First-principles data

| formula | symmetry | case | theory | anharmonicity σ, without zero-point motion, at 300 K by SCPH in a learned potential |
|---|---|---|---|---|
| orthorhombic ScAlN2 | Pna21, no. 33 | temperature: 300 | PET-MAD, anharmonic (SCPH), on a structure that the potential relaxed and DFT didn't | 0.16 |